First-principles data

Formula, Space group, Functional, Formation energy [eV per atom]
copper gallium oxide, P3m1, PBEsol, -1.1